Calculated properties

formula  space group  functional  bulk modulus K [GPa]
Hf<sub>4</sub>PtAu<sub>2</sub>Si (hafnium platinum gold silicide)  Amm2  r2SCAN meta-GGA  154
Cu3Pd(P2O7)2  P1  r2SCAN+rVV10  84